Compound	System	Functional	Result
aqueous-phase first transition state for Si-Ge bond cleavage of Si(OH)₃-GeH₃, a SiGe cluster model, by HF₂⁻ in the presence of NH₄⁺	3 further explicit waters, etchant at 1 mol/L, its parts already together, associative path; at this point: Si-F forms	B3LYP-D4/C-PCM	Si-Ge distance (bond to the leaving group) 2.379 Å; magnitude of the imaginary frequency 117 cm-1; Si-F distance (forming bond) 2.269 Å; angle between the forming bond and the bond to the leaving group 80 degrees
the intermediate in the aqueous oxidation of the Si-Ge bond of SiH2(OH)-GeH3 (a cluster model of SiGe) by H2O2 with NH3	3 further explicit waters, etchant at 1 mol/L, its parts already together, multistep oxidation; at this point: adduct	B3LYP-D4/C-PCM	Si-Ge distance (bond to the leaving group) 2.423 Å
second intermediate in the aqueous cleavage of the Si-Ge bond of Si(GeH3)2(OH)-GeH3 (a cluster model of SiGe) by F⁻ with NH4⁺	3 further explicit waters, etchant at 1 mol/L, its parts already together, associative path; at this point: with the bond broken and a new group on the center	B3LYP-D4/C-PCM	Si-Ge distance (bond to the leaving group) 4.333 Å; Si-F distance (new bond) 1.643 Å; angle between the new bond and the bond to the leaving group 96 degrees
first transition state encountered when aqueous F⁻ breaks the Si-Ge bond of Si(GeH₃)(OH)₂-GeH₃ (a cluster representing SiGe)	4 further explicit waters, etchant at 1 mol/L, associative path; at this point: Si-F forms	B3LYP-D4/C-PCM	Si-Ge distance (bond to the leaving group) 2.433 Å; magnitude of the imaginary frequency 134 cm-1; Si-F distance (forming bond) 2.164 Å; angle between the forming bond and the bond to the leaving group 176 degrees
second transition state in the aqueous cleavage of the Si-Ge bond of Si(OH)3-GeH3 (a cluster model of SiGe) by F⁻ with NH4⁺	3 further explicit waters, etchant at 1 mol/L, its parts already together, associative path; at this point: Si-Ge breaks	B3LYP-D4/C-PCM	Si-Ge distance (bond to the leaving group) 2.977 Å; magnitude of the imaginary frequency 110 cm-1
first transition state in the aqueous oxidation of the Si-Ge bond of SiH2(OH)-GeH3 (a cluster model of SiGe) by H2O2 with HCl	3 further explicit waters, etchant at 1 mol/L, its parts already together, multistep oxidation; at this point: Si-O forms and 2 H transfers	B3LYP-D4/C-PCM	Si-Ge distance (bond to the leaving group) 2.396 Å; magnitude of the imaginary frequency 518 cm-1; Si-O distance (forming bond) 2.258 Å; angle between the forming bond and the bond to the leaving group 88 degrees
earliest intermediate in the hydrolysis under H₃O⁺ acid of the Si-Ge bond joining Si(OH)₃ to GeH₃ (a SiGe cluster model) in water	3 further explicit waters, etchant at 1 mol/L, associative path; at this point: adduct	B3LYP-D4/C-PCM	Si-Ge distance (bond to the leaving group) 2.392 Å
transition state 1 of the SiH₂(GeH₃)-GeH₃ + HF₂⁻ reaction in water (Si–Ge scission, cluster model of SiGe)	2 further explicit waters, etchant at 1 mol/L, associative path; at this point: Si-F forms	B3LYP-D4/C-PCM	Si-Ge distance (bond to the leaving group) 2.389 Å; magnitude of the imaginary frequency 91 cm-1; Si-F distance (forming bond) 2.099 Å; angle between the forming bond and the bond to the leaving group 88 degrees
transition state 2 for oxidative attack of aqueous H₂O₂ on the Si-Ge bond of the SiGe model cluster Si(OH)F₂-GeH₃	3 further explicit waters, etchant at 1 mol/L, multistep oxidation; at this point: Ge-O forms, Si-Ge breaks, O-O breaks and H transfer	B3LYP-D4/C-PCM	Si-Ge distance (bond to the leaving group) 2.516 Å; magnitude of the imaginary frequency 311 cm-1
the first transition state in the aqueous oxidation of the Si-Ge bond of Si(OH)-Ge at a corner of a ten-atom cage cut from silicon and capped with H, as on a (111) face, with Si elsewhere (a cluster model of SiGe) by H2O2	3 further explicit waters, etchant at 1 mol/L, multistep oxidation; at this point: Si-O forms and H transfer	B3LYP-D4/C-PCM	Si-Ge distance (bond to the leaving group) 2.526 Å; magnitude of the imaginary frequency 452 cm-1; Si-O distance (forming bond) 2.021 Å; angle between the forming bond and the bond to the leaving group 173 degrees
first intermediate in the aqueous oxidation of the Si-Ge bond of Si(OH)2-Ge on an edge of a ten-atom cage cut from silicon and capped with H, as on a (100) face, with Si elsewhere (a cluster model of SiGe) by H2O2	3 further explicit waters, etchant at 1 mol/L, multistep oxidation; at this point: adduct	B3LYP-D4/C-PCM	Si-Ge distance (bond to the leaving group) 2.533 Å